Ba4B8TeO19 (Cc) was studied in r²SCAN shifted to the HSE06 gap, where its E_onset (direct absorption, α = 1/μm) equals 5.83 eV, its calculated absorption edge offset above E_g equals 0.18 eV, its E_onset (direct absorption, α = 10/μm) equals 6.56 eV, its direct optical absorption coefficient α at λ = 589 nm equals 0.00 per μm and its ideal solar conversion efficiency of a 0.5 micron thick PV cell without phonon-assisted absorption equals 0.0 %.
Within r²SCAN+rVV10 shifted to the HSE06 gap, francium lithium bromide (Fr2LiBr3) (Cmcm) is found to have an E_onset (direct absorption, α = 1/μm) of 5.33 eV, a calculated absorption edge offset above E_g of 0.08 eV, an E_onset (direct absorption, α = 10/μm) of 6.43 eV, a direct optical absorption coefficient α at λ = 589 nm of 0.00 per μm and an ideal solar conversion efficiency of a 0.5 micron thick PV cell without phonon-assisted absorption of 0.0 %.
Within r²SCAN+rVV10 shifted to the HSE06 gap, PbCs2Br3Cl (Immm) is found to have an E_onset (direct absorption, α = 1/μm) of 2.90 eV, a calculated absorption edge offset above E_g of 0.00 eV, an E_onset (direct absorption, α = 10/μm) of 3.72 eV, a direct optical absorption coefficient α at λ = 589 nm of 0.00 per μm and an ideal solar conversion efficiency of a 0.5 micron thick PV cell without phonon-assisted absorption of 5.8 %.
Within r²SCAN shifted to the HSE06 gap, potassium copper neptunium oxide (K4CuNp3O12) (I4/mmm) is found to have an E_onset (direct absorption, α = 1/μm) of 3.34 eV, a calculated absorption edge offset above E_g of 0.41 eV, an E_onset (direct absorption, α = 10/μm) of 3.38 eV, a direct optical absorption coefficient α at λ = 589 nm of 0.00 per μm and an ideal solar conversion efficiency of a 0.5 micron thick PV cell without phonon-assisted absorption of 0.8 %.
Within r²SCAN shifted to the HSE06 gap, beta-magnesium pyrovanadate is found to have an E_onset (direct absorption, α = 1/μm) of 4.39 eV, a calculated absorption edge offset above E_g of 0.07 eV, an E_onset (direct absorption, α = 10/μm) of 4.50 eV, a direct optical absorption coefficient α at λ = 589 nm of 0.00 per μm and an ideal solar conversion efficiency of a 0.5 micron thick PV cell without phonon-assisted absorption of 0.0 %.
TlBeSbCl6 (P3) was studied in r²SCAN+rVV10 shifted to the HSE06 gap, where its E_onset (direct absorption, α = 1/μm) equals 4.78 eV, its calculated absorption edge offset above E_g equals 0.04 eV, its E_onset (direct absorption, α = 10/μm) equals 4.86 eV, its direct optical absorption coefficient α at λ = 589 nm equals 0.00 per μm and its ideal solar conversion efficiency of a 0.5 micron thick PV cell without phonon-assisted absorption equals 0.0 %.
Within r²SCAN+rVV10 shifted to the HSE06 gap, C17H22O5S (P1) is found to have an E_onset (direct absorption, α = 1/μm) of 4.57 eV, a calculated absorption edge offset above E_g of 0.01 eV, an E_onset (direct absorption, α = 10/μm) of 4.84 eV, a direct optical absorption coefficient α at λ = 589 nm of 0.00 per μm and an ideal solar conversion efficiency of a 0.5 micron thick PV cell without phonon-assisted absorption of 0.0 %.
Within r²SCAN+rVV10 shifted to the HSE06 gap, C11H16N2O4S (P2_1) is found to have an E_onset (direct absorption, α = 1/μm) of 3.67 eV, a calculated absorption edge offset above E_g of 0.02 eV, an E_onset (direct absorption, α = 10/μm) of 4.38 eV, a direct optical absorption coefficient α at λ = 589 nm of 0.00 per μm and an ideal solar conversion efficiency of a 0.5 micron thick PV cell without phonon-assisted absorption of 0.5 %.
Within r²SCAN shifted to the HSE06 gap, strontium lanthanum oxide (Sr3La4O9) (R3) is found to have an E_onset (direct absorption, α = 1/μm) of 5.18 eV, a calculated absorption edge offset above E_g of 0.59 eV, an E_onset (direct absorption, α = 10/μm) of 5.83 eV, a direct optical absorption coefficient α at λ = 589 nm of 0.00 per μm and an ideal solar conversion efficiency of a 0.5 micron thick PV cell without phonon-assisted absorption of 0.0 %.
Within r²SCAN shifted to the HSE06 gap, rubidium hydrogen selenate (P2_12_12_1) is found to have an E_onset (direct absorption, α = 1/μm) of 6.50 eV, a calculated absorption edge offset above E_g of 0.50 eV, an E_onset (direct absorption, α = 10/μm) of 7.10 eV, a direct optical absorption coefficient α at λ = 589 nm of 0.00 per μm and an ideal solar conversion efficiency of a 0.5 micron thick PV cell without phonon-assisted absorption of 0.0 %.
Within r²SCAN+U shifted to the HSE06 gap, CoCu2B2O6 (P2_1/c) is found to have an E_onset (direct absorption, α = 1/μm) of 3.17 eV, a calculated absorption edge offset above E_g of 0.06 eV, an E_onset (direct absorption, α = 10/μm) of 3.31 eV, a direct optical absorption coefficient α at λ = 589 nm of 0.00 per μm and an ideal solar conversion efficiency of a 0.5 micron thick PV cell without phonon-assisted absorption of 3.0 %.
Within r²SCAN shifted to the HSE06 gap with spin–orbit coupling, FrK2I3 (P-3m1) is found to have an E_onset (direct absorption, α = 1/μm) of 4.41 eV, a calculated absorption edge offset above E_g of 0.04 eV, an E_onset (direct absorption, α = 10/μm) of 5.30 eV, a direct optical absorption coefficient α at λ = 589 nm of 0.00 per μm and an ideal solar conversion efficiency of a 0.5 micron thick PV cell without phonon-assisted absorption of 0.0 %.